Computed values

Q: What does r2SCAN give for Dy4Zr3SnO14 (R-3m, no. 166)?
A: The E_form is -3.56 eV per atom.

Task: estimate the r²SCAN+rVV10 result for InSn3Bi (P21/m, no. 11).
Answer: E_form 0.11 eV per atom